Task: estimate the PBEsol ΔSCF on r²SCAN+rVV10 geometries result for a Br atom (bonded to Ti, and to Al of the surface; Br-Ti 2.77 Å, Br-surface Al 2.39 Å; one of 2 alike) of intact adsorbed TiBr4 on bare, unpassivated (0001) surface of the α polymorph of Al2O3 (surface coverage 0.73 nm⁻²) (remark: not checked against measurements; partly dissociated, with a bond stretched by over 18%).
Answer: core-level Br 3d5/2 binding-energy shift (relative to Br bonded to Ti in gaseous TiBr4) -1.67 eV